Computed values

We ran hybrid DFT (HSE06) on an N vacancy near the interface of Si3N4 on the polar faces of Al0.25Ga0.75N (1.2 Å into the amorphous Si3N4 from interface 1, the metal face, (0001), of Al0.25Ga0.75N against Si3N4) (remark: one site in one model; shallow levels aren't counted) and found that its stable charge with the Fermi level at the VBM of Al0.25Ga0.75N is 3 e and its stable charge with the Fermi level at the CBM of Al0.25Ga0.75N is -1 e.